First-principles data

Compound  Symmetry  Method  Remark  E$_{mix}$ (ref. Ba$_{2}$LaTaO$_{6}$ and Sr$_{2}$LaTaO$_{6}$, both C2/m) [meV atom⁻¹]
BaSrLaTaO6  Cm  PBEsol  doubtful: the cell and its end members may not have kept one structure  4.188